Computed values

Task: estimate the ωB97M-V without VV10//ωB97X-D3(BJ) result for gaseous WOCl4(thf) (name: tetrachlorooxo(tetrahydrofuran)tungsten).
Answer: molecular dipole moment 5.68 D

Task: estimate the transition-state theory with Eckart tunneling on r2SCAN-D4//ωB97X-D3(BJ) result for the gas-phase reaction of Ru(CH₂CHCH₂)₂ with CH₃CH₂I giving the oxidative-addition product Ru(CH₂CHCH₂)₂(C₂H₅)I (remark: the same calculation in ωB97M-V missed its lab check on rates; part of the path wasn't followed, so the barrier may be higher; overstated, as the saddle lies below the reactants; may be far slower at low pressure; backside and radical paths weren't searched).
Answer: log10(k∞/cm³ molecule⁻¹ s⁻¹) at 100 °C -9.9, log10(k∞/cm³ molecule⁻¹ s⁻¹) at 200 °C -10.9, log10(k∞/cm³ molecule⁻¹ s⁻¹) at 300 °C -11.8 and log10(k∞/cm³ molecule⁻¹ s⁻¹) at 400 °C -12.3